First-principles data

r2SCAN+rVV10 run on OsSi4P4(001) surface (space group P1, No. 1) finished: semilocal ionisation energy = 5.61 eV, semilocal electron affinity = 4.02 eV
r2SCAN+rVV10 run on indium fluoride(10-10) surface (space group R-3c, No. 167) finished: semilocal ionisation energy = 10.84 eV, semilocal electron affinity = 5.71 eV
r2SCAN+rVV10 run on GaAlSeS2(0001) surface (space group R-3m, No. 166) finished: semilocal ionisation energy = 7.47 eV, semilocal electron affinity = 5.56 eV
r2SCAN+rVV10 run on indium oxychloride(001) surface (space group Pmmn, No. 59) finished: semilocal ionisation energy = 8.05 eV, semilocal electron affinity = 4.97 eV
r2SCAN meta-GGA run on beryllium gallium selenide BeGa2Se4 (space group I-4, No. 82), (100) surface finished: semilocal ionisation energy = 6.59 eV, semilocal electron affinity = 4.25 eV
r2SCAN+rVV10 run on KAs4O6Cl (space group P6/mmm), (0001) surface finished: semilocal ionisation energy = 6.61 eV, semilocal electron affinity = 2.74 eV
r2SCAN+rVV10 run on Hf2Br6Cl (space group P-1), (001) surface, against: TiO2 finished: semilocal ionisation energy = 4.79 eV, semilocal electron affinity = 4.21 eV
r2SCAN+rVV10 run on Li2PdCl6 (space group C2), (100) surface finished: semilocal ionisation energy = 8.02 eV, semilocal electron affinity = 6.53 eV